Calculations on the gas-phase reaction RuCp2 + H2O → RuCp(OH) + CpH with CCSD(T)//PBE0-D3(BJ) (remark: not checked against measurements) yield a reaction enthalpy ΔHr at T = 298 K of 283.3 kJ mol⁻¹.